GaRuNiHf [F-43m]
functional: r2SCAN
mean Bader basin volume (Hf): 12.4 Å³
mean Bader basin volume (Ni): 13.7 Å³
mean Bader basin volume (Ru): 18.8 Å³
mean Bader basin volume (Ga): 13.3 Å³

TlOF [Pnma]
functional: r2SCAN shifted to the HSE06 gap
theoretical onset above band gap: 0.51 eV
onset of direct absorption at 10 per μm: 3.16 eV
direct absorption at 589 nm: 0.026 per μm
efficiency of an ideal solar cell 0.5 μm thick by direct absorption: 14.0 %

AlMn2 [I4/mmm]
functional: r2SCAN
interband ε2 (3 eV): 14
interband ε2 (5 eV): 7.3

InMg2Y2 [R-3m]
functional: r2SCAN
interband ε2 (0.5 eV): 71
interband ε2 (0.75 eV): 47
interband ε2 (1 eV): 29
interband ε2 (1.25 eV): 17
interband ε2 (1.5 eV): 15
interband ε2 (2 eV): 12

Bi2S3 [R-3m]
functional: r2SCAN+rVV10
electrons per atom (filled shells, Bi 6s): 2.0
band centre from the valence band top (filled shells, Bi 6s): -10.11 eV
electrons per atom (filled shells, Bi 6p): 2.2
electrons per atom (filled shells, S 3p): 4.6
band centre from the valence band top (filled shells, S 3p): -2.40 eV

MnTl3K3Br8 [R-3m]
functional: r2SCAN+U+rVV10
net moment: 0.33 μB/atom

RuAl2 [Fddd]
functional: r2SCAN
quadrupole coupling size (Al): 6.98 MHz
highest NQR line (Al): 2.07 MHz

PbMgAcI [R-3m]
functional: r2SCAN shifted to the HSE06 gap with spin–orbit coupling
refractive index at 589 nm (across c): 4.58
refractive index at 589 nm (along c): 4.05

GaCdSbS [R3m]
functional: r2SCAN+rVV10
gap slope with pressure: 39.0 meV/GPa
theoretical gap slope with log volume: -2.26 eV
theoretical least direct gap slope with log volume: -2.26 eV
hydrostatic bulk modulus: 58.0 GPa

HgMgRb2I6 [P1]
functional: r2SCAN+rVV10
mean Bader charge (Rb): 0.86 e
mean Bader charge (Mg): 1.66 e
mean Bader charge (Hg): 0.46 e
mean Bader charge (I): -0.64 e

Th4Cm3O14 [C2/m]
functional: r2SCAN
largest spin moment within a sphere: 5.87 μB

CuMnCr2O6 [P1]
functional: r2SCAN+U
volume: 9.7 Å³/atom

WPt4Cu [C2/m]
functional: r2SCAN
field gradient Vzz (W): 17.9 ×10²¹ V/m²
field gradient's asymmetry (W): 0.74
field gradient Vzz (Cu): 3.46 ×10²¹ V/m²
field gradient's asymmetry (Cu): 0.67
quadrupole coupling size (Cu): 18.4 MHz
highest NQR line (Cu): 9.86 MHz

ZnMnLa2N [P4/mmm]
functional: r2SCAN
field gradient Vzz (La): -22.0 ×10²¹ V/m²
field gradient's asymmetry (La): 0.12
quadrupole coupling size (La): 109 MHz
highest NQR line (La): 23.4 MHz
field gradient Vzz (Mn): -15.6 ×10²¹ V/m²
field gradient's asymmetry (Mn): 0.00

GaRh2Sc3 [P4/mmm]
functional: r2SCAN
field gradient Vzz (Rh): -1.63 ×10²¹ V/m²
field gradient's asymmetry (Rh): 0.00
field gradient Vzz (Ga): -0.33 ×10²¹ V/m²
field gradient's asymmetry (Ga): 0.00
quadrupole coupling size (Ga): 1.37 MHz
highest NQR line (Ga): 0.684 MHz

Ga4Pt2PdBa [R-3m]
functional: r2SCAN
electrons per atom (filled shells, Ba 5p): 5.9
band centre from the Fermi level (filled shells, Ba 5p): -13.78 eV
electrons per atom (filled shells, Pd 4d): 9.3
band centre from the Fermi level (filled shells, Pd 4d): -3.77 eV
electrons per atom (filled shells, Pt 5d): 9.0
band centre from the Fermi level (filled shells, Pt 5d): -3.74 eV

IrNb2Ti [P4_2/mmc]
functional: r2SCAN
net moment: 0.00 μB/atom

Cu2BaSi2 [I4/mmm]
functional: r2SCAN
states at the Fermi level per eV per atom of its element (Ba 5d): 0.45
states at the Fermi level per eV per atom of its element (Cu 3d): 0.14
states at the Fermi level per eV per atom of its element (Si 3p): 0.50

C6H10Br2Cl2CuN8 [P21/c]
functional: r2SCAN+rVV10 shifted to the HSE06 gap
refractive index at 589 nm (at 34° from a): 1.81
refractive index at 589 nm (at 36° from c): 1.90
refractive index at 589 nm (along b): 1.93

Sn2Cd2Sb3As [C2]
functional: r2SCAN+rVV10
states at the Fermi level per eV per atom of its element (As 4p): 0.003

Pt2InGe [Pmmn]
functional: r2SCAN
volume: 18.5 Å³/atom

SnV6O12 [R-3]
functional: r2SCAN+U
net moment: 0.53 μB/atom

Sn2CaF6 [C2/c]
functional: r2SCAN
mean Bader basin volume (Ca): 11.6 Å³
mean Bader basin volume (Sn): 22.8 Å³
mean Bader basin volume (F): 14.2 Å³

Ir4Co5 [I4/mmm]
functional: r2SCAN
mean Bader charge (Co): 0.36 e
mean Bader charge (Ir): -0.45 e